With G0W0@r2SCAN, before the exciton, we obtain for Ba2SrThTe7 (Imm2, no. 44) a computed band gap by G0W0, before the exciton of 1.08 eV. With G0W0@r2SCAN, before the exciton, we obtain for Rb3Li2I5 (Imm2, no. 44) a computed band gap by G0W0, before the exciton of 5.93 eV. With G0W0@r2SCAN, before the exciton, we obtain for Y2MoO6 (I-42m, no. 121) a computed band gap by G0W0, before the exciton of 5.86 eV. Calculations on berlinite (AlPO4) with G0W0@r2SCAN, before the exciton yield a computed band gap by G0W0, before the exciton of 9.70 eV. Calculations on Rb7NbAs4 (Pmn2_1, no. 31) with G0W0@r2SCAN, before the exciton yield a computed band gap by G0W0, before the exciton of 1.99 eV. Calculations on MgIn2C2 (P-3m1, no. 164) with G0W0@r2SCAN, before the exciton yield a computed band gap by G0W0, before the exciton of 0.40 eV. With G0W0@r2SCAN, before the exciton, we obtain for Sr2Hf3O8 (C2/m, no. 12) a computed band gap by G0W0, before the exciton of 6.74 eV. Calculations on Sc2ZrWO8 (I-4, no. 82) with G0W0@r2SCAN, before the exciton yield a computed band gap by G0W0, before the exciton of 4.65 eV. Calculations on LiTaO2 (P6_3/mmc, no. 194) with G0W0@r2SCAN, before the exciton yield a computed band gap by G0W0, before the exciton of 2.84 eV. Calculations on Zn2GeS4 (I-42m, no. 121) with G0W0@r2SCAN, before the exciton yield a computed band gap by G0W0, before the exciton of 3.99 eV.